Computed values

| Crystal | System | Method | Remark | IR intensity per cell with the field normal to the surface [km/mol] |
|---|---|---|---|---|
| α-cristobalite SiO2(101) with 4.9 single silanols per nm² | band of the bend of OH bonded to Si (mixed with the Si-O stretch of OH bonded to Si; motion of the slab's own bonds; the lower in wavenumber of 2 such; one mode per cell) at the reacting site after the step Y-O-H* + HfCl4 → Y-O-HfCl3* + HCl (earlier: YCp3 binds at O-H and loses Cp as CpH, then H2O replaces the grafted group's Cp with OH, releasing CpH (twice)), 1.6 nm² cell | rev-vdW-DF2 | not checked against measurements; one OH had gained or lost an atom beforehand, which the equation doesn't show; the product may have lower forms; less sure, as it couples to atoms that were held | 15 |